monoclinic hafnia, Lu at the Hf position, charge +1, spin 1, about C1 symmetry, nucleus: O with 3 Hf at 2.04 to 2.17 Å, 2.72 Å from the atom with the most spin by DFT-HSE06 (remark: a lower, rearranged state exists) => spin-up minus spin-down p occupation in the atom's PAW sphere 0.066 electrons
HZO (HfZrO4) (space group Pc), Sc at the Hf position, polar orthorhombic phase, Hf and Zr in alternate (001) planes, charge +1, spin 1, about C1 symmetry, nucleus: O with 1 Hf at 2.03 Å, 1 Sc at 2.14 Å and 1 Zr at 2.15 Å, 2.65 Å from the atom with the most spin by DFT-HSE06 (remark: a lower, rearranged state exists) => spin-up minus spin-down p occupation in the atom's PAW sphere 0.065 electrons
alpha-Al2O3 (space group R-3c), C on O's site next to Si on Al's site, charge +2, spin 1/2, about C1 symmetry, nucleus: O with 3 Al at 1.88 to 2.00 Å and 1 Si at 1.92 Å, 2.75 Å from the atom with the most spin by DFT-HSE06 => spin-up minus spin-down p occupation in the atom's PAW sphere 0.015 electrons